First-principles data

Crystal & Symmetry & Theory & Effective mass of electrons [m_0] \\
\hline
Pb3ZnSeTe3 & No. 38 & GGA-PBEsol & 0.17 \\
Be2Al2Si2P5N & No. 1 & HSE & 0.46 \\
CsHI2 & No. 15 & TASK & 1.24 \\
SrAl2P2 & No. 194 & TASK & 0.41 \\
RbBrF2 & No. 194 & MGGAC & 1.13 \\
Sr3TiSn2O9 & P-3m1 & r2SCAN-L & 1.01 \\
LiCuGa2Se4 & I-42m & GGA-PBEsol & 0.10 \\
Sr3Bi2O4Te2 & No. 166 & rVV10 & 0.48 \\
RbLiMgS2 & No. 119 & LAK & 0.32 \\
Ga3Al3P5As & No. 156 & rSCAN & 0.32 \\
Ca2CN2I2 & C2/m & r²SCAN & 0.82 \\
Sr2ScSbO6 & No. 148 & r²SCAN & 0.63 \\
CsInS2 & No. 166 & WC & 0.20 \\
PbMgSeTe & R3m & GGA-PBEsol & 0.22 \\
Li2YInSeS3 & No. 6 & AM05 & 0.42 \\
Mg2Zn3STe4 & No. 160 & HSE & 0.22 \\